Computed values

Formula, System, Theory, Remark, Result
one Cr atom on free-standing monolayer h-BN with a four-atom hole (one N and its three neighbours) whose 6 rim atoms are replaced by O, where it lands, r2SCAN+rVV10, this method missed its lab check, distance from the sheet's mid-plane 1.51 Å
Xe/SiO2 (one atom on a pristine free-standing hexagonal bilayer), in its well within the opening, r2SCAN+rVV10, -, distance from the sheet's mid-plane 0.00 Å; Bader charge of Xe 0.05 e; shortest distance from the guest Xe to the sheet's O 3.16 Å; shortest distance from the guest Xe to the sheet's Si 3.47 Å; widening of the opening (mean in-plane move of the nearest atoms away from the guest) 0.04 Å; largest displacement of an atom of the sheet 0.13 Å
single Y atom on suspended h-BN monolayer with a tetravacancy centred on one N whose 6 edge atoms are substituted by O, at the saddle point for penetration through the sheet, r2SCAN+rVV10, -, distance from the sheet's mid-plane 0.07 Å; Bader charge of Y 1.33 e; Hirshfeld moment of Y 0.26 μB; net spin moment 1 μB; shortest Y-O distance 2.37 Å; shortest Y-B distance 2.84 Å
one Li atom on defect-free freestanding single-layer 1T-HfSe2, at the saddle point for penetration through the sheet, r2SCAN+rVV10, -, distance from the sheet's mid-plane 0.02 Å; Bader charge of Li 0.83 e; shortest Li-Se distance 2.27 Å; shortest Li-Hf distance 2.44 Å; deformation energy of the sheet 2.09 eV
one neon atom on suspended defect-free monolayer 1H-TaS2, in its well within the opening, rev-vdW-DF2, -, distance from the sheet's mid-plane 0.00 Å; Bader charge of Ne -0.10 e; shortest distance from the guest Ne to the sheet's Ta 2.17 Å; widening of the opening (mean in-plane move of the nearest atoms away from the guest) 0.25 Å; largest displacement of an atom of the sheet 0.26 Å; net spin moment 0.00 μB
one Ga atom on defect-free freestanding single-layer 1T-PtS2, at the saddle point for penetration through the sheet, r2SCAN+rVV10, -, distance from the sheet's mid-plane 0.41 Å; Bader charge of Ga 1.25 e; Hirshfeld moment of Ga 0.02 μB; net spin moment 1 μB; shortest Ga-S distance 2.29 Å; shortest Ga-Pt distance 2.29 Å
"one Rh atom on free-standing graphene with a single C vacancy, at 2% biaxial tension", where it lands, r2SCAN+rVV10, this method missed its lab check, distance from the sheet's mid-plane 1.13 Å
"single Cs adatom on suspended graphene containing a H-passivated divacancy, one H on each of its 4 edge atoms", where the atom settles on the sheet, r2SCAN+rVV10, this method missed its lab check, distance from the sheet's mid-plane 2.86 Å
single Nb adatom on a free-standing pristine 1H-NbS2 monolayer, where the atom settles on the sheet, rev-vdW-DF2, the same calculation in r2SCAN+rVV10 missed its lab check, distance from the sheet's mid-plane 2.28 Å
"isolated Ir atom on suspended defect-free single-layer 2H-MoS2, strained 6% biaxially in tension", at the site of strongest binding, r2SCAN+rVV10, -, distance from the sheet's mid-plane 0.00 Å; Bader charge of Ir 0.10 e; Hirshfeld moment of Ir 0.07 μB; net spin moment 1 μB; shortest Ir-S distance 2.30 Å; shortest Ir-Mo distance 2.45 Å
single Li atom on freestanding 1H-MoSe2 monolayer with an Se divacancy formed by removing the top and bottom Se atoms of one column, where the atom settles on the sheet, r2SCAN+rVV10, this method missed its lab check, distance from the sheet's mid-plane 2.49 Å
"single nickel atom on free-standing graphene with a divacancy whose 4 rim atoms alternate N, O, N, ...", where the atom settles on the sheet, r2SCAN+rVV10, this method missed its lab check, distance from the sheet's mid-plane 0.00 Å
free-standing monolayer 1H-MoS2 with three empty S columns encircling one ring and one adsorbed Ru atom, at the saddle point for penetration through the sheet, r2SCAN+rVV10, -, distance from the sheet's mid-plane 0.00 Å; Bader charge of Ru -0.29 e; Hirshfeld moment of Ru 0.57 μB; net spin moment 0 μB; shortest Ru-Mo distance 2.27 Å; deformation energy of the sheet 1.64 eV
one Li atom on suspended single-layer 1H-WS2 containing one W vacancy, at the site of strongest binding, r2SCAN+rVV10, -, distance from the sheet's mid-plane 0.00 Å; Bader charge of Li 0.88 e; Hirshfeld moment of Li 0.01 μB; net spin moment 1 μB; shortest Li-S distance 2.48 Å; shortest Li-W distance 3.21 Å
one Cu atom on a free-standing octahedral (1T) HfSe2 monolayer missing one Se atom from the upper face and a nearest Se atom from the lower face, at the saddle point for penetration through the sheet, r2SCAN+rVV10, -, distance from the sheet's mid-plane 0.40 Å; Bader charge of Cu -0.52 e; shortest Cu-Hf distance 2.57 Å; deformation energy of the sheet 0.10 eV
single Y atom on freestanding 1H-MoSe2 monolayer with an Se divacancy formed by removing the top and bottom Se atoms of one column, at the saddle point for penetration through the sheet, r2SCAN+rVV10, -, distance from the sheet's mid-plane 0.62 Å; Bader charge of Y 1.53 e; Hirshfeld moment of Y 0.14 μB; net spin moment 1 μB; shortest Y-Mo distance 2.70 Å; shortest Y-Se distance 2.87 Å
one Zn atom on a free-standing octahedral (1T) HfS2 monolayer missing one S atom from the upper face and a nearest S atom from the lower face, where the atom settles on the sheet, r2SCAN+rVV10, this method missed its lab check, distance from the sheet's mid-plane 1.65 Å
single Li adatom on a free-standing pristine 1H-MoTe2 monolayer, at the saddle point for penetration through the sheet, r2SCAN+rVV10, -, distance from the sheet's mid-plane 1.15 Å; Bader charge of Li 0.80 e; Hirshfeld moment of Li 0.02 μB; net spin moment 1 μB; shortest Li-Te distance 2.33 Å; shortest Li-Mo distance 2.52 Å
one Y atom on free-standing graphene with a divacancy rebuilt as three pentagons and three heptagons, at the transition state for passing through, r2SCAN+rVV10, an electronic state is unsure, distance from the sheet's mid-plane 0.08 Å; Bader charge of Y 1.90 e; shortest Y-C distance 2.10 Å; deformation energy of the sheet 10.48 eV
single Ag adatom on a free-standing pristine InSe monolayer, at the saddle point for penetration through the sheet, r2SCAN+rVV10, -, distance from the sheet's mid-plane 1.49 Å; Bader charge of Ag 0.04 e; Hirshfeld moment of Ag 0.11 μB; net spin moment 1 μB; shortest Ag-In distance 2.63 Å; shortest Ag-Se distance 2.70 Å
single Ni atom on free-standing pristine h-BN monolayer, where the atom settles on the sheet, r2SCAN+rVV10, this method missed its lab check, distance from the sheet's mid-plane 1.80 Å
one Mo atom on a free-standing octahedral (1T) TiS2 monolayer missing one S atom from the upper face and a nearest S atom from the lower face, at the saddle point for penetration through the sheet, r2SCAN+rVV10, -, distance from the sheet's mid-plane 0.74 Å; Bader charge of Mo 0.61 e; Hirshfeld moment of Mo 1.84 μB; net spin moment 4 μB; shortest Mo-S distance 2.46 Å; shortest Mo-Ti distance 2.51 Å
one Sb atom on free-standing graphene with a divacancy whose 4 rim atoms are replaced by N, where it lands, r2SCAN+rVV10, this method missed its lab check, distance from the sheet's mid-plane 1.05 Å
"one Re atom on free-standing monolayer 1H-WS2 with two S vacancies, one in each face and as close as they can be", where it lands, r2SCAN+rVV10, this method missed its lab check, distance from the sheet's mid-plane 1.95 Å
one Sb atom on suspended single-layer 1H-TaS2 containing one Ta vacancy, where the atom settles on the sheet, rev-vdW-DF2, the same calculation in r2SCAN+rVV10 missed its lab check, distance from the sheet's mid-plane 2.59 Å
Mn adatom on suspended graphene with a double vacancy in which 4 of the edge carbons are substituted by N, where the atom settles on the sheet, r2SCAN+rVV10, this method missed its lab check, distance from the sheet's mid-plane 0.01 Å
one Ti atom on a free-standing octahedral (1T) PtS2 monolayer missing one S atom from the upper face and a nearest S atom from the lower face, where the atom settles on the sheet, r2SCAN+rVV10, this method missed its lab check, distance from the sheet's mid-plane 1.26 Å
"one Cs atom on free-standing monolayer 1H-MoS2 with two S vacancies, one in each face and as close as they can be", at the transition state for passing through, r2SCAN+rVV10, -, distance from the sheet's mid-plane 0.00 Å; Bader charge of Cs 0.50 e; Hirshfeld moment of Cs 0.26 μB; net spin moment 3 μB; shortest Cs-Mo distance 2.61 Å; shortest Cs-S distance 3.32 Å
single K atom on suspended h-BN monolayer with a tetravacancy centred on one N whose 6 edge atoms are substituted by O, at the saddle point for penetration through the sheet, r2SCAN+rVV10, -, distance from the sheet's mid-plane 0.00 Å; Bader charge of K 0.76 e; Hirshfeld moment of K 0.28 μB; net spin moment 1 μB; shortest K-O distance 2.57 Å; shortest K-B distance 2.97 Å
one Ir adatom on a free-standing one-layer h-BN sheet with a single B vacancy whose 3 rim atoms are O in place of the host atoms, at the saddle point for penetration through the sheet, r2SCAN+rVV10, -, distance from the sheet's mid-plane 2.12 Å; Bader charge of Ir -0.02 e; Hirshfeld moment of Ir 0.94 μB; net spin moment 1 μB; shortest Ir-O distance 1.90 Å; shortest Ir-B distance 1.99 Å
single Sn atom on freestanding graphene with a double vacancy, where the atom settles on the sheet, r2SCAN+rVV10, this method missed its lab check, distance from the sheet's mid-plane 1.99 Å
single Na atom on freestanding graphene containing a C monovacancy at 2% biaxial tension, at the saddle point for penetration through the sheet, r2SCAN+rVV10, the saddle is unconfirmed, distance from the sheet's mid-plane 0.02 Å; Bader charge of Na 0.81 e; Hirshfeld moment of Na 0.08 μB; net spin moment 1 μB; shortest Na-C distance 1.95 Å; deformation energy of the sheet 3.06 eV